{"compound": "Ti2RhPtCu2Al2", "space_group": "P-4m2, #115", "system": "neutral platinum vacancy defect, 32-atom cell, from the pure elements", "method": "PBEsol", "energy of formation [eV]": 3.18}
{"compound": "ordered Cd0.5Zn0.5S0.625Te0.375", "space_group": "P3m1, #156", "system": "neutral zinc vacancy defect (next to 3 S and 1 Te), 48-atom cell, from the pure elements", "method": "PBEsol", "energy of formation [eV]": 2.60}
{"compound": "SnGe5", "space_group": "P3m1, #156", "system": "neutral germanium vacancy defect (site 3 of 10), 48-atom cell, Sn-rich", "method": "r2SCAN", "remark": "doubtful: a label or description may not fit the structure that was computed", "energy of formation [eV]": 1.52}
{"compound": "ordered WS1.5Se0.5", "space_group": "Imm2, #44", "system": "neutral sulfur vacancy defect (site 1 of 3), 24-atom cell, from the pure elements", "method": "PBEsol", "remark": "doubtful: it includes the strain energy of another functional's geometry", "energy of formation [eV]": 3.69}
{"compound": "SrPt3", "space_group": "R-3m", "system": "neutral Pt vacancy (site 3 of 3), 36-atom cell, Pt-rich", "method": "r²SCAN-L", "remark": "doubtful: it includes the strain energy of another functional's geometry", "energy of formation [eV]": 1.67}
{"compound": "ordered Sc0.5In0.25Ga0.25N", "space_group": "Pmmm, #47", "system": "neutral indium vacancy defect, 32-atom cell, from the pure elements", "method": "r²SCAN+D3(BJ)", "energy of formation [eV]": 4.35}
{"compound": "Hf2Zr2N3", "space_group": "P-1", "system": "neutral N vacancy (next to 3 Hf and 3 Zr), 28-atom cell, from the pure elements", "method": "HSE06", "remark": "doubtful: it includes the strain energy of another functional's geometry", "energy of formation [eV]": 3.59}
{"compound": "V2Ir3Pt3", "space_group": "P-6m2", "system": "neutral Ir-on-V antisite (site 2 of 2), 24-atom cell, from the pure elements", "method": "PET-OMAD-S (machine-learned potential)", "energy of formation [eV]": 2.42}
{"compound": "Hf4SnC2As", "space_group": "P-6m2, #187", "system": "neutral native tin interstitial, 32-atom cell, from the pure elements", "method": "PBEsol", "energy of formation [eV]": 5.74}
{"compound": "MgCdSeTe", "space_group": "Cc", "system": "neutral Cd vacancy, 32-atom cell, from the pure elements", "method": "r2SCAN", "energy of formation [eV]": 3.16}
{"compound": "Al2NP", "space_group": "P-4m2, #115", "system": "neutral copper interstitial, 32-atom cell, from the pure elements", "method": "PBEsol", "energy of formation [eV]": 1.03}
{"compound": "NbSe2I2", "system": "neutral selenium vacancy defect (site 1 of 2) in a sheet, 30-atom cell, from the pure elements", "method": "r2SCAN", "energy of formation [eV]": 0.46}
{"compound": "AuInSb", "space_group": "F-43m", "system": "neutral Sb vacancy, 48-atom cell, from the pure elements", "method": "OFR2", "remark": "doubtful: it includes the strain energy of another functional's geometry", "energy of formation [eV]": -0.30}
{"compound": "Ti2PBi", "space_group": "P63/mmc, #194", "system": "neutral hydrogen interstitial, 32-atom cell, from the pure elements", "method": "r2SCAN", "energy of formation [eV]": 0.81}
{"compound": "Ga6AlP4As3", "space_group": "Imm2", "system": "neutral Ga vacancy (site 5 of 6), 28-atom cell, from the pure elements", "method": "SevenNet-0 (machine-learned potential)", "energy of formation [eV]": 2.53}
{"compound": "AuSbTe2", "space_group": "Cmmm, #65", "system": "neutral tellurium antisite on the antimony site, 32-atom cell, from the pure elements", "method": "r²SCAN+SOC", "remark": "doubtful: it includes the strain energy of another functional's geometry", "energy of formation [eV]": -0.05}
{"compound": "In4Al3PAs6", "space_group": "R3m, #160", "system": "neutral arsenic vacancy defect (site 4 of 6), 42-atom cell, from the pure elements", "method": "PBEsol", "remark": "doubtful: it relaxed to a cell whose proportions differ from the given one's by over 8%", "energy of formation [eV]": 1.98}
{"compound": "NbPd2Al", "space_group": "P4/mmm, #123", "system": "neutral niobium antisite on the aluminum site, 32-atom cell, from the pure elements", "method": "r2SCAN", "energy of formation [eV]": 2.68}
{"compound": "CoAu2CuSn4", "space_group": "P3m1, #156", "system": "neutral copper antisite on the gold site (next to 1 Au, 1 Cu and 6 Sn), 32-atom cell, from the pure elements", "method": "r²SCAN+SOC", "remark": "doubtful: it includes the strain energy of another functional's geometry", "energy of formation [eV]": 0.44}
{"compound": "MnRu5Al4", "space_group": "P4/mmm, #123", "system": "neutral ruthenium vacancy defect (site 2 of 3), 40-atom cell, from the pure elements", "method": "PET-OMat-S (machine-learned potential)", "energy of formation [eV]": 1.98}
{"compound": "Ta4NbW11", "space_group": "P-4m2, #115", "system": "neutral tantalum vacancy defect (next to 8 W), 32-atom cell, from the pure elements", "method": "HSE06", "remark": "doubtful: it includes the strain energy of another functional's geometry", "energy of formation [eV]": 5.09}
{"compound": "RuNbO4", "space_group": "R-3m, #166", "system": "neutral niobium vacancy defect, 24-atom cell, from the pure elements", "method": "MS-B86bl", "remark": "doubtful: it includes the strain energy of another functional's geometry", "energy of formation [eV]": 3.22}
{"compound": "Cd4Hg2Se3Te3", "space_group": "P3m1, #156", "system": "neutral native tellurium interstitial, 36-atom cell, from the pure elements", "method": "LDA", "remark": "doubtful: it includes the strain energy of another functional's geometry", "energy of formation [eV]": 1.49}
{"compound": "Nb6WC2N5", "space_group": "P1, #1", "system": "neutral nitrogen antisite on the carbon site (next to 6 Nb), 28-atom cell, from the pure elements", "method": "r2SCAN", "energy of formation [eV]": -2.07}
{"compound": "Sc4SiSe3", "space_group": "I4/mmm, #139", "system": "neutral silicon vacancy defect, 32-atom cell, from the pure elements", "method": "r2SCAN", "energy of formation [eV]": 2.59}
{"compound": "SrCaY4S8", "space_group": "R3m", "system": "neutral O interstitial, 28-atom cell, from the pure elements", "method": "OFR2", "remark": "doubtful: it includes the strain energy of another functional's geometry", "energy of formation [eV]": -1.21}
{"compound": "PtPdGe4", "space_group": "R-3m, #166", "system": "neutral germanium vacancy defect (next to 1 Pd and 3 Pt), 24-atom cell, from the pure elements", "method": "BEEF-vdW", "remark": "doubtful: it includes the strain energy of another functional's geometry", "energy of formation [eV]": 0.08}
{"compound": "FrCu3S2", "space_group": "P-3m1, #164", "system": "neutral lithium interstitial, 36-atom cell, from the pure elements", "method": "r2SCAN", "energy of formation [eV]": 0.54}
{"compound": "Cd3S2Te", "space_group": "P3m1, #156", "system": "neutral cadmium vacancy defect (next to 4 S), 24-atom cell, from the pure elements", "method": "mBEEF", "remark": "doubtful: it includes the strain energy of another functional's geometry", "energy of formation [eV]": 3.44}
{"compound": "Mg3IrZn8", "space_group": "P3m1, #156", "system": "neutral zinc antisite on the magnesium site (next to 1 Ir, 3 Mg and 12 Zn), 36-atom cell, from the pure elements", "method": "optPBE-vdW", "remark": "doubtful: it includes the strain energy of another functional's geometry", "energy of formation [eV]": 0.66}
{"compound": "TeS", "space_group": "P212121, #19", "system": "neutral sulfur vacancy defect (site 1 of 2), 32-atom cell, S-rich", "method": "rVV10", "energy of formation [eV]": 0.47}
{"compound": "TiCoSi", "space_group": "P4/nmm, #129", "system": "neutral cobalt antisite on the titanium site, 24-atom cell, from the pure elements", "method": "LDA", "remark": "doubtful: it includes the strain energy of another functional's geometry", "energy of formation [eV]": 2.31}